Simulation summary

plasma-free ALD of TiSi2 on Si/Ti-terminated C54-phase TiSi2(131), with axes a < b < c, using Ti(N(CH3)2)4 followed by SiH2I2, doses: 10 Pa for 2 s then 100 Pa for 10 s, with 5 s purges
functional: a mean-field microkinetic model on optB88-vdW//rev-vdW-DF2 (worse than guessing on published processes)
remark: this model missed its lab check; the model has no sink for the precursor's carbon, so any that stays limits growth; saturation is unsure, as dense layers rebuild the surface; no growth of TiSi2, with solid SiC favoured; that may be false, as this functional puts deposition too far uphill
net growth per cycle of silicon at a deposition temperature of 100 °C: 0.00 atoms/nm²
net growth per cycle of titanium at a deposition temperature of 100 °C: 0.00 atoms/nm²